With RPBE on r2SCAN geometries, we obtain for Ru substituting for Nb at the (112) coherent twin boundary in niobium [Im-3m, #229] (laterally displaced from the ideal structure) (remark: not checked against measurements) an E_seg at the site nearest the fault plane, negative for binding of 0.179 eV and a segregation energy at the lowest-energy site near the fault (negative = bound) of 0.090 eV.
With DFT-r2SCAN, we obtain for Mg substituting for Ta at the unstable stacking fault for 1/2[1-11] slip on (110) in tantalum [Im-3m, #229] (remark: not checked against measurements) an E_seg at the site nearest the fault plane, negative for binding of -0.114 eV and a change in fault energy per 1% of sites, estimated for a dilute random solid solution of -2.6 mJ/m².
With DFT-r2SCAN, we obtain for Al on Rh's site at the antiphase boundary on (110) in RhAl [Pm-3m] (with a shift of 1/2[1-11], after sliding sideways from the ideal structure) (remark: not checked against measurements) an E_seg at the site nearest the fault plane, negative for binding of -1.397 eV.
Calculations on Sb on Si's site at the extrinsic stacking fault on (111) in SiC [F-43m] (charge +1) with PBEsol on r2SCAN geometries (remark: not checked against measurements) yield a dopant segregation energy at the site closest to the fault plane, taken from the side of the polar fault with the lower dopant energy, negative values meaning segregation is favored of 0.167 eV and a minimum segregation energy over sites near the planar fault, for the side of the polar fault on which the defect has the lower energy, negative if bound to the fault of 0.036 eV.
With PBEsol on rescaled r2SCAN geometries (VASP), we obtain for Sb substituting for In at an intrinsic stacking fault (ISF) on (111) in indium phosphide [F-43m, #216] (defect charge of 0) (remark: not checked against measurements) an E_seg at the site nearest the fault plane, negative for binding of -0.103 eV.
Calculations on Mg substituting for Rh at an intrinsic stacking fault (ISF) on (111) in rhodium [Fm-3m, #225] with PBEsol on r2SCAN geometries (remark: not checked against measurements) yield an E_seg at the site nearest the fault plane, negative for binding of -0.193 eV.
With rev-vdW-DF2, we obtain for N in place of one Si atom 3.0 Å below the Co/Si-terminated CoSi(100) surface (N relaxes off the site) (remark: this method missed its lab check on pure metals; run without spin, though it may be magnetic) a segregation energy relative to the equivalent site 4.4 Å below the surface (negative if this site is favored) of -0.36 eV.
With RPBE on r2SCAN geometries, we obtain for Y substituting for Pt at an intrinsic stacking fault (ISF) on (111) in platinum [Fm-3m, #225] (remark: not checked against measurements) an E_seg at the site nearest the fault plane, negative for binding of -0.244 eV.
Calculations on the Ti(0001) slab with a single W-for-Ti substitution at 2.2 Å depth with RPBE on rescaled rev-vdW-DF2 geometries (remark: the same calculation in rev-vdW-DF2 missed its lab check on pure metals; magnetic, but relaxed without spin; reference state: magnetic, but relaxed without spin) yield a segregation energy relative to the equivalent site 4.5 Å below the surface (negative if this site is favored) of -0.06 eV.
Calculations on Re substituting for Al at an intrinsic stacking fault (ISF) on (111) in aluminum [Fm-3m, #225] with r2SCAN (VASP) (remark: not checked against measurements; the reference site may not be converged) yield an E_seg at the site nearest the fault plane, negative for binding of 0.040 eV and a segregation energy at the lowest-energy site near the fault (negative = bound) of -0.090 eV.
Calculations on V on Ru's site at the antiphase boundary on (110) in RuAl [Pm-3m] (with a shift of 1/2[1-11], after sliding sideways from the ideal structure) with DFT-r2SCAN (remark: not checked against measurements; the reference site may not be converged; the guest's magnetic state differs between sites) yield an E_seg at the site nearest the fault plane, negative for binding of -0.202 eV.
Calculations on Ge substituting for Ga at an intrinsic stacking fault (ISF) on (111) in gallium phosphide [F-43m, #216] (defect charge of +1) with r2SCAN (VASP) (remark: not checked against measurements; uncertain by about 0.005 eV from the potential step across the fault) yield a dopant segregation energy at the site closest to the fault plane, taken from the side of the polar fault with the lower dopant energy, negative values meaning segregation is favored of 0.001 eV and a minimum segregation energy over sites near the planar fault, for the side of the polar fault on which the defect has the lower energy, negative if bound to the fault of -0.004 eV.